Formula	System	Functional	Remark	Result
amorphous In-Ga-Zn oxide (In:Ga:Zn = 1:1:4)	Zn atom (bonded to 4 O; 3.78 Å from the defect) at an O vacancy with one H 3.4 Å away (charge -1; as H on metal; the missing O was bonded to 1 Ga and 2 Zn; the metals nearest to the vacant site are Zn at 1.6 Å, Zn at 1.7 Å, Zn at 2.1 Å, Zn at 2.2 Å and Zn at 3.3 Å)	HSE06 on r²SCAN geometries	such values missed their lab check; a learned potential made the glass; it may ionize in a larger cell; metals trap two of the electrons, and in HSE06 such forms are almost never as stable as charge +1; includes a lasting rearrangement of the glass	quadrupole coupling C_Q of ⁶⁷Zn -22.6 MHz
non-crystalline In-Zn oxide of metal composition In:Zn = 1:5	Zn atom (bonded to 4 O; 3.69 Å from the defect) at an O vacancy holding one H (charge +1; as H on metal; the missing O was bonded to 4 Zn; nearest metals Zn at 1.9 Å, Zn at 2.0 Å, Zn at 2.0 Å, Zn at 2.6 Å and In at 3.0 Å)	HSE06 on r²SCAN geometries	such values missed their lab check; a learned potential made the glass	quadrupole coupling C_Q of ⁶⁷Zn -39.7 MHz
amorphous In-Ga-Zn-O (In:Ga:Zn = 2:1:3)	Zn atom (bonded to 4 O; to 5 O without the defect; 2.42 Å from the defect) at interstitial H (charge -1; as H on metal; nearest metals Zn at 1.6 Å, In at 1.9 Å, Zn at 2.4 Å, Zn at 2.5 Å and Ga at 2.9 Å)	HSE06 on r²SCAN geometries	such values missed their lab check; a learned potential made the glass; usually not the lowest form at this charge	quadrupole coupling C_Q of ⁶⁷Zn 21.0 MHz
amorphous Ga-Zn oxide (Ga:Zn = 1:1)	Zn atom (bonded to 4 O at 1.95 to 2.01 Å) (the lower in coupling of 2 such), defect-free, quenched sample 4	r²SCAN with semicore states	such values missed their lab check; a learned potential made the glass; the sign means little, as η is near 1	quadrupole coupling C_Q of ⁶⁷Zn -13.4 MHz
amorphous Ga-Zn oxide (Ga:Zn = 1:2)	Zn atom (bonded to 4 O; to 5 O without the defect; 3.87 Å from the defect) at interstitial H (charge -1; as a hydroxyl; nearest metals Zn at 2.3 Å, Zn at 2.4 Å, Zn at 2.6 Å, Zn at 2.7 Å and Ga at 3.0 Å)	LAK on r²SCAN geometries	such values missed their lab check; a learned potential made the glass; metals trap two of the electrons, and in HSE06 such forms are almost never as stable as charge +1; includes a lasting rearrangement of the glass	quadrupole coupling C_Q of ⁶⁷Zn 33.1 MHz
amorphous In-Zn oxide (In:Zn = 1:1)	Zn atom (bonded to 4 O at 1.94 to 2.02 Å), defect-free, quenched sample 7	r²SCAN with semicore states	such values missed their lab check; a learned potential made the glass	quadrupole coupling C_Q of ⁶⁷Zn 29.7 MHz
amorphous In-Ga-Zn-O (In:Ga:Zn = 1:3:6)	Zn atom (bonded to 4 O; 2.70 Å from the defect) at interstitial H (charge -1; as a hydroxyl; nearest metals Zn at 2.6 Å, Zn at 2.7 Å, Zn at 2.9 Å, Ga at 3.0 Å and In at 3.2 Å)	r²SCAN	such values missed their lab check; a learned potential made the glass; it may ionize in a larger cell; metals trap two of the electrons, and in HSE06 such forms are almost never as stable as charge +1	quadrupole coupling C_Q of ⁶⁷Zn -11.1 MHz; field-gradient asymmetry η 0.38
amorphous In-Zn oxide (In:Zn = 1:2)	Zn atom (bonded to 4 O; 3.98 Å from the defect) at an O vacancy (charge +2; the missing O was bonded to 2 In and 2 Zn; nearest metals In at 2.4 Å, Zn at 2.5 Å, Zn at 2.7 Å, In at 2.8 Å and Zn at 2.9 Å)	HSE06 on r²SCAN geometries	such values missed their lab check; a learned potential made the glass; includes a lasting rearrangement of the glass	quadrupole coupling C_Q of ⁶⁷Zn 22.6 MHz
amorphous In-Ga-Zn-O (In:Ga:Zn = 1:3:2)	Zn atom (bonded to 4 O; 3.70 Å from the defect) at interstitial H (charge -1; as H on metal; nearest metals Zn at 1.6 Å, Ga at 1.9 Å, Ga at 2.7 Å, Zn at 2.7 Å and Zn at 3.6 Å)	r²SCAN	such values missed their lab check; a learned potential made the glass; usually not the lowest form at this charge	quadrupole coupling C_Q of ⁶⁷Zn -14.2 MHz; field-gradient asymmetry η 0.45
amorphous Ga-Zn oxide (Ga:Zn = 1:5)	Zn atom (bonded to 4 O; 3.53 Å from the defect) at an O vacancy holding one H (charge +1; as H on metal; the missing O was bonded to 1 Ga and 2 Zn; nearest metals Ga at 1.8 Å, Zn at 1.9 Å, Zn at 2.4 Å, Zn at 3.3 Å and Zn at 3.6 Å)	r²SCAN	such values missed their lab check; a learned potential made the glass	quadrupole coupling C_Q of ⁶⁷Zn -22.5 MHz; field-gradient asymmetry η 0.33
amorphous In-Zn oxide (In:Zn = 1:3)	Zn atom (bonded to 4 O at 1.94 to 2.03 Å), defect-free, quenched sample 7	LAK on r²SCAN geometries	such values missed their lab check; a learned potential made the glass	quadrupole coupling C_Q of ⁶⁷Zn -11.0 MHz
non-crystalline Ga-Zn oxide of metal composition Ga:Zn = 5:1	Zn atom (bonded to 5 O at 1.92 to 2.22 Å), pristine, quenched model 3	LAK on r²SCAN geometries	such values missed their lab check; a learned potential made the glass	quadrupole coupling C_Q of ⁶⁷Zn -20.0 MHz